monoclinic GeSiP₂O [Cc, #9]
functional: DFT-PBEsol
average distance from the P site to its 3 nearest neighbors: 2.289 Å